Calculated properties

Within PBEsol, the (110) surface of Ni2AuSn [Fm-3m] (8.6 Å film) is found to have a density of states N(E) averaged over approximately E_F ± 0.2 eV of 0.634 states/eV per atom. The (001) surface of rock-salt LaAs [Fm-3m] (6.1 Å film) was studied in r2SCAN, where its ionization potential equals 3.76 eV. Within PBE, a (111) thin film of Rh (rhodium) (about 9 Å thick, with Co for the outermost Rh) is found to have a spin polarisation near the Fermi level of -29.14 % and a maximum site-projected spin moment of 2.106 μ_B. A (100) slab of MnP-type nickel monosilicide [Pnma] (7.7 Å film) was studied in PBEsol, where its surface energy per unit area equals 2.44 J/m². Within PBE, Cu2SrO3 [Pmmn] (remark: doubtful) is found to have a c of 3.581 angstrom. Within HSE06, AlNbO4 (aluminum niobate) [Pnc2] is found to have a computed largest spacing between adjacent energy levels near the Fermi level of 4.665 eV and a computed energy of the lowest unoccupied state relative to the highest occupied state of 4.665 eV. A (001) slab of HfTiO4 (hafnium titanate) [P-421m] (18.5 Å film) was studied in PBE (remark: doubtful: it includes the strain energy of another functional's geometry), where its surface energy per unit area equals 1.82 J/m². Within SevenNet-0 (machine-learned potential), the neutral H interstitial (H_i) in rock-salt tin monophosphide (32-atom cell, from the pure elements) is found to have an E_form of 0.91 eV.